DFT results

tetragonal In2BSb3 (I-4m2, #119) by r2SCAN -> density of states within about 0.2 eV of the Fermi level 0.088 states/eV per atom
tetragonal Rh2Pt(100) slab (I4/mmm, #139), 9.5 Å thick film by HSE12 (remark: doubtful) -> density of states within about 0.2 eV of the Fermi level 0.784 states/eV per atom
Ni3Ag3Sn2 (R-3m), (11-20) surface, 6.5 Å film by HSE06 (remark: doubtful) -> density of states within about 0.2 eV of the Fermi level 0.279 states/eV per atom
tetragonal SrCa5Mg4 (P4/mmm, #123) by r²SCAN+SOC -> density of states within about 0.2 eV of the Fermi level 0.934 states/eV per atom
SrScIn, film with its surfaces parallel to the (100) planes, ca. 7 Å thick, in the ordered crystal's own setting, outermost In sites occupied by Sn by PBEsol -> density of states within about 0.2 eV of the Fermi level 1.080 states/eV per atom
NbAu4, film with its surfaces parallel to the (0001) planes, t_film ≈ 12 Å, surface ∥ parent {111}_cubic, outermost Au → Hg by HSE06 -> density of states within about 0.2 eV of the Fermi level 0.416 states/eV per atom
cubic Sr2Rh(111) slab (Fm-3m, #225), 8.3 Å thick film by HSE06 -> density of states within about 0.2 eV of the Fermi level 0.845 states/eV per atom
tetragonal Hf5PtZn4(101) slab (P4/mmm, #123), 12.9 Å thick film by r²SCAN+D3(BJ)-ATM+SOC -> density of states within about 0.2 eV of the Fermi level 0.647 states/eV per atom
tetragonal MgLa2Y(100) slab (I-4m2, #119), 12.3 Å thick film by vdW-DF-cx -> density of states within about 0.2 eV of the Fermi level 1.447 states/eV per atom
Hf2TiMoSi2 (P21/m), (100) surface, 13.8 Å film by r²SCAN+SOC -> density of states within about 0.2 eV of the Fermi level 0.552 states/eV per atom
trigonal ZrTa3Al2C2(11-20) slab (P3m1, #156), 6.2 Å thick film by HISS -> density of states within about 0.2 eV of the Fermi level 0.415 states/eV per atom
RuCo6 (R-3) by r2SCAN -> density of states within about 0.2 eV of the Fermi level 0.650 states/eV per atom, spin polarisation near the Fermi level -55.79 %, largest spin moment on one atom 1.972 μB